Simulation summary

compound & case & functional & harmonic vibrational frequency (64-site supercell, single k-point) [cm-1] \\
\hline
germanium & nearest-neighbor O$_\text{i}$–C$_\text{Ge}$ pair, at the measured lattice, charge 0, Cs symmetry, local vibrational mode: the 2nd highest of 5 & RPBE & 609 \\